First-principles data

single Cr atom on freestanding pristine monolayer PtS2 in the 1T phase by HSE06+rVV10 on r²SCAN+rVV10 geometries (remark: the same calculation in r2SCAN+rVV10 missed its lab check) => E_b at the lowest-energy site, relative to the free atom (positive = bound) 2.08 eV, energy at the top of the pass-through barrier, relative to the atom far from the sheet 0.42 eV
Au adatom on freestanding h-BN monolayer with a one-ring, six-atom pore, 6 rim atoms each bonded to one H by HSE06+rVV10 on r²SCAN+rVV10 geometries (remark: the same calculation in r2SCAN+rVV10 missed its lab check) => E_b at the lowest-energy site, relative to the free atom (positive = bound) 0.41 eV, energy at the top of the pass-through barrier, relative to the atom far from the sheet 0.43 eV, lowest-energy-site energy with respect to an adatom on the pristine monolayer -0.09 eV, energy change from an adatom on the pristine sheet to the transition state for crossing the sheet 0.76 eV
Ta single atom on defective free-standing 1H-MoSe2 monolayer with one missing Mo atom by rev-vdW-DF2 on r²SCAN+rVV10 geometries (remark: the same calculation in r2SCAN+rVV10 missed its lab check) => E_b at the lowest-energy site, relative to the free atom (positive = bound) 14.28 eV, lowest-energy-site energy with respect to an adatom on the pristine monolayer -11.95 eV
one Fe atom on free-standing graphene with a trivacancy by r²SCAN+rVV10 (remark: this method missed its lab check) => E_b at the lowest-energy site, relative to the free atom (positive = bound) 6.48 eV, E_f at the lowest-energy site (μ_Fe = bulk Fe) -1.59 eV, lowest-energy-site energy with respect to an adatom on the pristine monolayer -5.82 eV
one Ru atom on free-standing monolayer 1H-MoSe2 with a vacancy of one Mo and three of its Se neighbours (cut from the upper face) by r²SCAN+rVV10 (remark: this method missed its lab check) => E_b at the lowest-energy site, relative to the free atom (positive = bound) 6.90 eV, energy at the top of the pass-through barrier, relative to the atom far from the sheet -5.86 eV, E_f at the lowest-energy site (μ_Ru = bulk Ru) -0.23 eV, ΔE_TS for passing through the sheet (ref. bulk Ru) 0.81 eV, lowest-energy-site energy with respect to an adatom on the pristine monolayer -4.43 eV, energy change from an adatom on the pristine sheet to the transition state for crossing the sheet -3.40 eV
one Pd atom on suspended single-layer 1T-ZrS2 with a closest-spaced pair of V_S, one per face by RPBE on r²SCAN+rVV10 geometries (remark: the same calculation in r2SCAN+rVV10 missed its lab check; the empty opening is metastable) => E_b at the lowest-energy site, relative to the free atom (positive = bound) 3.57 eV, energy at the top of the pass-through barrier, relative to the atom far from the sheet -2.38 eV, lowest-energy-site energy with respect to an adatom on the pristine monolayer -0.77 eV, energy change from an adatom on the pristine sheet to the transition state for crossing the sheet 0.42 eV
Al (space group #225), Mo-H pair (Mo on Al's site and interstitial H), 108-site supercell, pair separation 3.40 Å, 2 common host neighbors, H coordinated by 4 Al by RPBE on rescaled r²SCAN geometries (remark: not checked against measurements; takes r2SCAN's k-mesh correction, which is too large for this functional) => binding energy (positive for attraction) 0.057 eV
one Bi atom on free-standing monolayer h-BN with a six-atom hole (one ring) by rev-vdW-DF2 on r²SCAN+rVV10 geometries (remark: the same calculation in r2SCAN+rVV10 missed its lab check) => E_b at the lowest-energy site, relative to the free atom (positive = bound) 4.75 eV, lowest-energy-site energy with respect to an adatom on the pristine monolayer -4.57 eV